* a-In-Sn-Zn-O (In:Sn:Zn = 3:1:2) containing an H_i defect, structure 6, 145 atoms per cell: DD-PBE0 + transition-state theory with r2SCAN prefactors (remark: a learned potential made the glass; the activation energy is too high, to judge by measurements on In-Ga-Zn oxides) lg(D / cm² s⁻¹) at 100 °C for q = +1 -16.5, lg(D / cm² s⁻¹) at 200 °C for q = +1 -13.2, lg(D / cm² s⁻¹) at 300 °C for q = +1 -11.1, lg(D / cm² s⁻¹) at 400 °C for q = +1 -9.7
* rutile titanium dioxide, Pt<sub>Ti</sub>, charge +1, spin 1/2, about C1 symmetry, nucleus: O with 2 Ti at 1.94 to 2.02 Å and 1 Pt at 1.97 Å, 2.76 Å from the atom with the most spin: DD-PBE0 on HSE06 geometries Fermi contact hyperfine coupling a<sub>iso</sub> of ¹⁷O -0.15 MHz, anisotropic part b of the ¹⁷O hyperfine interaction (A∥ = a<sub>iso</sub> + 2b) -4.82 MHz, C<sub>Q</sub>(¹⁷O) -6.74 MHz, spin-up minus spin-down electron count in the atom's Voronoi cell 0.028 electrons
* gallium phosphide, O<sub>P</sub>-S<sub>P</sub>, charge +1, spin 1/2, about Cs symmetry, nucleus: S with 4 Ga at 2.42 to 2.46 Å, part of the defect, 2.46 Å from the atom with the most spin: hybrid DFT (HSE06) (remark: this charge is never the stable one; the isotropic part lacks core polarization) ³³S Fermi contact hyperfine coupling 26.6 MHz, ³³S axial hyperfine coupling constant b (where A∥ = a + 2b) 4.16 MHz
* W at the Σ9 (221)[1-10] symmetric tilt boundary in face-centred cubic Rh, replacing Rh, 2.31 solute atoms per nm²: PBEsol + Landauer transport (remark: the same calculation in r2SCAN missed its lab check on pure metals' clean boundaries; may not be converged) excess specific resistance relative to the clean boundary 0.103 fΩ m², areal resistance 0.510 fΩ m², electron reflection coefficient R (mean) 53.4 %, Landauer conductance per unit area 1.046 ×10¹⁵ S/m²